Within PBEsol, Mn3VCr3Ru in Pmmm (remark: doubtful: the cell and its end members may not have kept one structure) is found to have an energy of mixing ΔE_mix (reference states: V4Cr3Ru and Mn4Cr3Ru, both in space group Pmmm) of 11.13 meV per atom.